DFT results

Crystal  Space group  Theory  Result
Mg4Ir7Si6 (magnesium iridium silicide)  Im-3m  r²SCAN  unscreened plasma frequency 2.70 eV; RMS Fermi velocity 3.13 ×10⁵ m/s; ρ·λ 23.8 ×10⁻¹⁶ Ω m²
Hf2ZrTaN4 (hafnium zirconium tantalum nitride)  P2/m  r²SCAN  unscreened plasma frequency 7.71 eV; RMS Fermi velocity 8.78 ×10⁵ m/s; ρ·λ 7.56 ×10⁻¹⁶ Ω m²; smallest intraband plasma frequency 6.72 eV; Drude plasma energy (maximum over directions) 8.46 eV; best-axis ρλ 6.47 ×10⁻¹⁶ Ω m²
ZrTiMoPt  F-43m  r²SCAN  unscreened plasma frequency 3.40 eV; RMS Fermi velocity 4.14 ×10⁵ m/s; ρ·λ 18.7 ×10⁻¹⁶ Ω m²
Heusler LiAg2In  -  r²SCAN  unscreened plasma frequency 8.35 eV; RMS Fermi velocity 13.3 ×10⁵ m/s; ρ·λ 9.52 ×10⁻¹⁶ Ω m²
Y-Mg-Ni compound Y4Mg5Ni2  P2/m  r²SCAN  unscreened plasma frequency 3.15 eV; RMS Fermi velocity 3.71 ×10⁵ m/s; ρ·λ 20.4 ×10⁻¹⁶ Ω m²; smallest intraband plasma frequency 2.93 eV; Drude plasma energy (maximum over directions) 3.49 eV; best-axis ρλ 17.5 ×10⁻¹⁶ Ω m²
Nb4AuC2Se  P-6m2  r²SCAN  unscreened plasma frequency 3.44 eV; RMS Fermi velocity 3.72 ×10⁵ m/s; ρ·λ 18.0 ×10⁻¹⁶ Ω m²; smallest intraband plasma frequency 2.44 eV; Drude plasma energy (maximum over directions) 3.85 eV; best-axis ρλ 14.4 ×10⁻¹⁶ Ω m²
Cs2Ag2Cl5 (cesium silver chloride)  P4/mmm  r²SCAN+rVV10  unscreened plasma frequency 2.31 eV; RMS Fermi velocity 6.15 ×10⁵ m/s; ρ·λ 57.7 ×10⁻¹⁶ Ω m²; smallest intraband plasma frequency 0.13 eV; Drude plasma energy (maximum over directions) 2.83 eV; best-axis ρλ 38.5 ×10⁻¹⁶ Ω m²
Ti2PdAs2 (titanium palladium arsenide)  P63/mmc  r²SCAN  unscreened plasma frequency 1.68 eV; RMS Fermi velocity 2.36 ×10⁵ m/s; ρ·λ 49.3 ×10⁻¹⁶ Ω m²; smallest intraband plasma frequency 1.57 eV; Drude plasma energy (maximum over directions) 1.89 eV; best-axis ρλ 39.7 ×10⁻¹⁶ Ω m²
V-Fe-Ga compound V2FeGa  F-43m  r²SCAN  unscreened plasma frequency 1.50 eV; RMS Fermi velocity 3.13 ×10⁵ m/s; ρ·λ 69.3 ×10⁻¹⁶ Ω m²; current spin polarisation P -24 %
TaIrSi (tantalum iridium silicide)  P21/m  r²SCAN  unscreened plasma frequency 1.95 eV; RMS Fermi velocity 2.60 ×10⁵ m/s; ρ·λ 36.7 ×10⁻¹⁶ Ω m²; smallest intraband plasma frequency 1.38 eV; Drude plasma energy (maximum over directions) 2.69 eV; best-axis ρλ 20.9 ×10⁻¹⁶ Ω m²
Ta-Mn-Ru-Al compound TaMnRuAl  P4mm  r²SCAN  unscreened plasma frequency 2.61 eV; RMS Fermi velocity 3.01 ×10⁵ m/s; ρ·λ 23.1 ×10⁻¹⁶ Ω m²; smallest intraband plasma frequency 1.40 eV; Drude plasma energy (maximum over directions) 3.05 eV; best-axis ρλ 17.3 ×10⁻¹⁶ Ω m²
Y-Mg-Pt compound YMg4Pt5  P4/mmm  r²SCAN  unscreened plasma frequency 6.10 eV; RMS Fermi velocity 9.36 ×10⁵ m/s; ρ·λ 12.9 ×10⁻¹⁶ Ω m²; smallest intraband plasma frequency 5.53 eV; Drude plasma energy (maximum over directions) 6.36 eV; best-axis ρλ 11.9 ×10⁻¹⁶ Ω m²
La8RuAg2N  P-1  r²SCAN  unscreened plasma frequency 1.89 eV; RMS Fermi velocity 2.08 ×10⁵ m/s; ρ·λ 30.6 ×10⁻¹⁶ Ω m²; smallest intraband plasma frequency 1.69 eV; Drude plasma energy (maximum over directions) 2.09 eV; best-axis ρλ 25.9 ×10⁻¹⁶ Ω m²
Zr-Co-Ni compound Zr8Co2Ni  C2/m  r²SCAN  unscreened plasma frequency 1.93 eV; RMS Fermi velocity 1.92 ×10⁵ m/s; ρ·λ 27.6 ×10⁻¹⁶ Ω m²; smallest intraband plasma frequency 1.67 eV; Drude plasma energy (maximum over directions) 2.09 eV; best-axis ρλ 24.3 ×10⁻¹⁶ Ω m²
YTiSb (yttrium titanium antimonide)  I4/mmm  r²SCAN  unscreened plasma frequency 2.19 eV; RMS Fermi velocity 2.70 ×10⁵ m/s; ρ·λ 29.6 ×10⁻¹⁶ Ω m²; smallest intraband plasma frequency 1.72 eV; Drude plasma energy (maximum over directions) 2.39 eV; best-axis ρλ 24.8 ×10⁻¹⁶ Ω m²
ZnGaSb2 (zinc gallium antimonide)  I-42d  r²SCAN+rVV10  unscreened plasma frequency 4.51 eV; RMS Fermi velocity 6.44 ×10⁵ m/s; ρ·λ 17.4 ×10⁻¹⁶ Ω m²; smallest intraband plasma frequency 4.46 eV; Drude plasma energy (maximum over directions) 4.63 eV; best-axis ρλ 16.9 ×10⁻¹⁶ Ω m²
VMoP (vanadium molybdenum phosphide)  Pnma  r²SCAN  unscreened plasma frequency 3.75 eV; RMS Fermi velocity 2.93 ×10⁵ m/s; ρ·λ 11.2 ×10⁻¹⁶ Ω m²; smallest intraband plasma frequency 3.18 eV; Drude plasma energy (maximum over directions) 4.48 eV; best-axis ρλ 8.01 ×10⁻¹⁶ Ω m²
V-Mn-Ga compound V6Mn5Ga  Immm  r²SCAN  unscreened plasma frequency 3.56 eV; RMS Fermi velocity 2.97 ×10⁵ m/s; ρ·λ 13.9 ×10⁻¹⁶ Ω m²; smallest intraband plasma frequency 3.03 eV; Drude plasma energy (maximum over directions) 4.12 eV; best-axis ρλ 11.0 ×10⁻¹⁶ Ω m²
Ag-Au-Ga compound Ag2Au6Ga  Immm  r²SCAN  unscreened plasma frequency 5.83 eV; RMS Fermi velocity 10.4 ×10⁵ m/s; ρ·λ 15.8 ×10⁻¹⁶ Ω m²; smallest intraband plasma frequency 4.90 eV; Drude plasma energy (maximum over directions) 6.63 eV; best-axis ρλ 12.9 ×10⁻¹⁶ Ω m²
MgPdCuGe (magnesium palladium copper germanide)  F-43m  r²SCAN  unscreened plasma frequency 6.82 eV; RMS Fermi velocity 9.81 ×10⁵ m/s; ρ·λ 10.6 ×10⁻¹⁶ Ω m²
SrCaLa  P4/nmm  r²SCAN  unscreened plasma frequency 1.87 eV; RMS Fermi velocity 2.32 ×10⁵ m/s; ρ·λ 35.7 ×10⁻¹⁶ Ω m²; smallest intraband plasma frequency 1.86 eV; Drude plasma energy (maximum over directions) 1.88 eV; best-axis ρλ 35.5 ×10⁻¹⁶ Ω m²
TlCr2SnO8 (thallium chromium tin oxide)  C2/m  r²SCAN+U  unscreened plasma frequency 0.80 eV; RMS Fermi velocity 1.25 ×10⁵ m/s; ρ·λ 105 ×10⁻¹⁶ Ω m²; smallest intraband plasma frequency 0.49 eV; Drude plasma energy (maximum over directions) 1.03 eV; best-axis ρλ 66.8 ×10⁻¹⁶ Ω m²
V-Co-Zn compound V2Co9Zn  P4/mmm  r²SCAN  unscreened plasma frequency 3.71 eV; RMS Fermi velocity 2.73 ×10⁵ m/s; ρ·λ 10.9 ×10⁻¹⁶ Ω m²; smallest intraband plasma frequency 2.77 eV; Drude plasma energy (maximum over directions) 4.10 eV; best-axis ρλ 8.68 ×10⁻¹⁶ Ω m²
La2Ni7P4  Pmn21  r²SCAN  unscreened plasma frequency 1.84 eV; RMS Fermi velocity 1.91 ×10⁵ m/s; ρ·λ 30.2 ×10⁻¹⁶ Ω m²; smallest intraband plasma frequency 1.32 eV; Drude plasma energy (maximum over directions) 2.37 eV; best-axis ρλ 18.3 ×10⁻¹⁶ Ω m²